Mg4FeRh5 in P4/mmm, (101) facet, film 12.0 angstroms in thickness; PBEsol (remark: doubtful); spin polarization P close to the Fermi level 8.17 %